Computed values

| crystal | case | method | remark | oxygen-17 quadrupolar coupling C_Q [MHz] | asymmetry parameter of the nuclear quadrupole interaction |
|---|---|---|---|---|---|
| melt-quenched amorphous InGaZnO4 (quench rate 3 K/ps) | O atom (neighbours Ga at 1.82 Å (which has 4 O), In at 2.02 Å (4 O), Zn at 2.02 Å (5 O); 2.89 Å from the defect) at interstitial H (charge -1; as H on metal; nearest metals Zn at 1.6 Å, In at 1.8 Å, In at 3.4 Å, In at 3.4 Å and Zn at 3.4 Å) | r²SCAN | such values missed their lab check; a learned potential made the glass; usually not the lowest form at this charge; includes a lasting rearrangement of the glass; the sign means little, as η is near 1 | -4.20 | 0.97 |